Simulation summary

compound  space group  case  method  remark  K0 [GPa]  experiment
Mn4CoAl5  P4/mmm  -  PET-OMat-S (machine-learned potential)  -  146  -
SrMoS3  Pm-3m  -  PET-MAD-S 1.6 (machine-learned potential)  -  87  -
Zr3AlP  Cmcm  -  PBEsol  -  111  -
Mg2Y3In  P-3m1  -  PBEsol  -  52  -
CoAg5  P4/mmm  -  EAM (force field)  -  113  -
Ti2PSn  P63/mmc  -  vdW-DF2  -  86  -
4H-SiC  P63mc  -  PBEsol  -  222  bulk modulus = 220 GPa (4H, 300 K)
BiTeF  P3m1  -  SevenNet-l3i5+D3(BJ) (machine-learned potential)  -  38  -
CoAg7  Fm-3m  -  PET-OMat-S (machine-learned potential)  not the ground state  91  -
Sc7Fe2Te2  Imm2  -  PET-OMat-S (machine-learned potential)  -  69  -
Nb3PbO6  P6322  -  MACE-MPA-0 (machine-learned potential)  -  131  -
RuPd4PtSi3  Amm2  -  MACE-MPA-0 (machine-learned potential)  -  186  -
Hf3ZrO8  R-3m  -  MACE-MPA-0+D3(BJ) (machine-learned potential)  -  254  -
ScSb2O4Cl  P4/mmm  on the lattice of LuSb2O4Cl  r²SCAN  -  74  -
TiV2Mn  Fm-3m  keeping the TiV2Mo lattice  PBEsol  -  104  -
Ni2Au  P-3m1  -  r²SCAN  -  179  -